First-principles data

| crystal | case | functional | remark | harmonic wavenumber (intensity-weighted mean) [cm-1] |
|---|---|---|---|---|
| α-cristobalite SiO₂(101) with a single-silanol density of 4.9 nm⁻² | band of the rock of CH3 bonded to O (2 modes per cell) at the reacting site after the step O-HfCl3* + MeOH → O-HfCl2(OMe)* + HCl (earlier: HfCl4 binds at O-H and loses Cl as HCl), 1.6 nm² surface cell | DFT-PBEsol | such values missed their lab check in r2SCAN+rVV10; the product may have lower forms | 1139 |